When the (001) surface of SrReO3 [C2/m] (12.5 Å film) is calculated with DFT (PBEsol), the surface energy γ is 1.14 J/m².
We ran r2SCAN meta-GGA on the (11-20) facet of In1 Na1 Se2 [R-3m] (d<sub>slab</sub> = 4.0 Å) and found that its calculated band gap is 2.69 eV.
When Be1 Cd1 Hg1 Te3 [Cm] is calculated with DFT (PBEsol) (remark: without LO-TO splitting), the highest optical phonon frequency at Γ is 443 cm-1.
When the (100) surface of KHS [Cmcm] (7.0 Å film) is calculated with r2SCAN meta-GGA, the surface energy γ is 0.22 J/m².